Computed values

clean Si(100)-p(2×2) buckled-dimer surface after addition of 5.1 H atoms per nm², recoil ejection of H from the surface, kick along the outward normal to the H atom, which has 1 H-Si bond to the surface and is outermost, 1.18 nm² cell at 0 K by r2SCAN+rVV10 on r2SCAN geometries (remark: the same calculation in r2SCAN missed its lab check on differences between elements' cohesive energies) → energy required to fully detach neutral H without re-optimisation of any atomic positions 3.52 eV